Calculated properties

[RPBE//rev-vdW-DF2] Cu(cyclo[CCH2CH2CHCHCH2CH2CH])(hfac) adsorbed on Al/Cu-terminated θ-CuAl2(101), hfac: hexafluoroacetylacetonate (remark: the same calculation in rev-vdW-DF2 missed its lab check): reaction energy of formation from solid copper and the gases CH4, H2O, HF and H2 = 21.38 eV
[hybrid DFT (HSE06)] alpha-quartz SiO2 [P3221], B on Si's site next to interstitial Na, in its lowest form at each charge (remark: the supercell may bias an open shell's anisotropy; not checked against measurements): lowest principal value of the elastic dipole tensor for q = +1, EF = E_VBM (positive = expansive) = -4.7 eV, median eigenvalue of Pij for q = +1 and EF = Ev (positive = lattice expansion) = -2.1 eV, largest principal value of the elastic dipole tensor in charge state +1 with the Fermi level at the VBM (positive for lattice expansion) = 10.0 eV
[DD-PBE0 on HSE06 geometries] baddeleyite-type hafnium(IV) oxide, Zr–Si complex (Zr_Hf–Si_Hf), charge -1, spin 1/2, about C1 symmetry, nucleus: O with 1 Si at 1.70 Å, 1 Hf at 2.12 Å and 1 Zr at 2.14 Å, 1.7 Å from the atom with the most spin: ¹⁷O Fermi contact term = -31.5 MHz, A_dip(¹⁷O) (A∥ = A_iso + 2A_dip) = -7.72 MHz, CQ(¹⁷O) = 2.48 MHz, spin-up minus spin-down electron count in the atom's Voronoi cell = 0.045 electrons
[HSE06 on r2SCAN geometries] amorphous Ga-Zn-O with Ga:Zn = 1:1, O atom (of a hydroxyl; neighbours Ga at 1.91 Å (which has 4 O), Zn at 2.03 Å (4 O), Zn at 2.12 Å (4 O); H at 1.027 Å; 1.03 Å from the defect) at interstitial H (charge -1; as a hydroxyl; nearest metals Zn at 2.5 Å, Ga at 2.5 Å, Zn at 2.5 Å, Ga at 2.6 Å and Ga at 3.0 Å) (remark: such values missed their lab check; a learned potential made the glass; metals trap two of the electrons; includes a lasting rearrangement of the glass): electric quadrupole coupling constant C_Q of the O-17 nucleus = -3.83 MHz, electric-field-gradient (EFG) asymmetry η = 0.36
[DFT (r2SCAN)] Ge on Si's site near the interface of SiO2 on Si0.75Ge0.25(001) strained to Si, 3.0 Å into the amorphous SiO2 from interface 1, at a site bonded to 4 O, Fermi level at the VBM of Si0.75Ge0.25, against Ge and Si (remark: one site in one model; not checked against measurements): formation energy, charge state 0 = 3.84 eV
[DFT (r2SCAN)] amorphous In-Zn-O with In:Zn = 1:2, Zn atom (neighbours O at 1.97, 1.97 and 1.97 Å; H at 1.73 Å; nearest metal In at 3.00 Å; 1.73 Å from the defect) at an O vacancy with two H 4.3 Å away (charge 0; as two H on metals; the missing O was bonded to 4 In; the metals nearest to the vacant site are In at 2.2 Å, In at 2.7 Å, In at 2.7 Å, In at 2.9 Å and Zn at 3.0 Å) (remark: not checked against measurements; a learned potential made the glass; includes a lasting rearrangement of the glass; with the core hole its sign may differ): initial-state Zn 1s core-level binding energy shift relative to the Zn average in the defect-free film = 0.48 eV, change in the atom's initial-state Zn 1s binding energy on introducing the defect = -0.28 eV
[harmonic transition-state theory on optB88-vdW//rev-vdW-DF2] the reaction CH3CH2CH2* → CH3CHCH2* + H* on Co/Si-terminated CoSi2(110) (remark: the same calculation in rev-vdW-DF2 missed its lab check on barriers): log₁₀ of the forward rate constant kf (s⁻¹) at 200 °C = 5.1, log₁₀ of the forward rate constant kf (s⁻¹) at 300 °C = 6.5, log₁₀ of the forward rate constant kf (s⁻¹) at 400 °C = 7.5, 300 °C reverse rate constant per site at unit coverages, log10(k/s⁻¹) = 5.3
[r2SCAN ΔSCF on HSE06 geometries] orthorhombic Hf0.5Zr0.5O2(100) on amorphous SiO2, Zr atom (bonded to 1 F at 2.13 Å and 6 O at 2.13 to 2.34 Å; bonded to the added F; 1.6 Å into the orthorhombic Hf0.5Zr0.5O2 from the interface) at an O vacancy with added F (charge 0; spin moment 1 μB; 0.7 Å into the orthorhombic Hf0.5Zr0.5O2 from the interface) in a stack (remark: atoms' shifts narrowly missed their lab check; one small model of the interface; the alloy is an ordered stand-in; the mean of any spin-split line): defect-induced shift in the Zr 3d binding energy of the same atom = -1.22 eV
[HSE06 ΔSCF on r2SCAN+rVV10 geometries] clean (10-10)-oriented AlN surface, C atom (bonded to H and 2 C) of intact adsorbed hexafluoroacetylacetone (enol), surface coverage 1.08 nm⁻² (remark: not checked against measurements; at best metastable, as a reacted form is lower): ΔEB(C 1s) relative to C bound to H and 2 C in gaseous H(hfac) = -2.15 eV
[ωB97M-V//ωB97X-D3(BJ)] product complex of the gas-phase ligand exchange Pt(MeCp)(CH3)3 + SiCl4 → Pt(MeCp)(CH3)2Cl + SiCl3CH3, multiplicity: singlet (remark: not checked against measurements): enthalpy minus the summed enthalpies of the isolated reactants, all at 298 K = -30.7 kJ mol⁻¹
[LAK on r2SCAN geometries] amorphous 1:4:1 indium-gallium-zinc oxide, O atom (bonded to 1 In, 2 Ga and 1 Zn; 3.06 Å from the defect) at interstitial H (charge +1; as a hydroxyl; nearest metals Ga at 2.4 Å, Ga at 2.4 Å, Zn at 2.4 Å, Ga at 2.8 Å and Zn at 3.1 Å) (remark: such values missed their lab check; a learned potential made the glass): electric quadrupole coupling constant C_Q of the O-17 nucleus = 2.47 MHz
[DFT (r2SCAN)] cubic Al3Sc (scandium trialuminide) [Pm-3m], Zr diffusing by the vacancy mechanism, initial configuration Zr on Al site plus V(Al), ground-state pair has Zr shifted to the Sc site: Q_Bader(Zr), lowest-energy state = 0.78 e, magnetic moment of the zirconium atom in the minimum-energy configuration = 0 Bohr magnetons, ground-state relaxation volume = 10.4 Å3, shortest Zr–Al interatomic distance in the most stable configuration = 2.80 Å, shortest Zr–Sc interatomic distance in the most stable configuration = 2.97 Å
[ωB97M-V/SMD//B3LYP-D4] Hf–O bond cleavage of the Hf(OH)3–OAl(OH)2(H2O) cluster (a doped/mixed HfO2 model) by HF2⁻ in water, explicit solvation by 3 further H2O, 1 mol dm⁻³ etchant, mechanism in which the metal first coordinates the new ligand (remark: this method missed its lab check; the metal has fewer neighbors than in many solids, so may react far more easily than its film; the metal may hold too few waters; ωB97M-V's barriers on metals are below measured ones; forms with a further bridge, which can be much lower, were left out): maximum Gibbs energy rise from the reactants or any minimum to a later transition state at 25 °C = 40.8 kJ mol⁻¹, log10 of the per-bond transition state theory rate in s⁻¹ at 25 °C in 1 M etchant = 5.6
[r2SCAN+rVV10 on r2SCAN geometries] cubic Cu (copper) [Fm-3m], decohesion at a (111) layer of aluminum atoms substituting for copper, 1 Al per 9 primitive in-plane unit cells (planar density 2.01 × 10¹⁴ cm⁻²), electrically neutral cell, fracture plane between layers initially 2.06 Å apart (remark: not checked against measurements): relaxed work of separation W_sep (both surfaces combined) = 3.65 J/m²
[RPBE//rev-vdW-DF2] dissociation of RuH2(PF3)4* into RuH2(PF3)3* and PF3* on the Al-terminated RuAl(100) slab precovered by C2H5 at 4.3 per nm², in-plane cell area 1.61 nm² (remark: the barrier may be too high, as the path starts above the reactants' lowest state): saddle-point energy with respect to the gaseous reactant = 3.90 eV
[hybrid DFT (HSE06)] cubic diindium trioxide, Si replacing O, charge state +4, Si relaxed off-center, resembling an interstitial–vacancy pair: d(Si–In) for the 4th closest In atom among the neighbours of Si and of its initial site = 4.78 Å, Si–In stretching force constant for the 4th nearest In among the neighbors of Si and of its initial site = 0.3 eV/Å²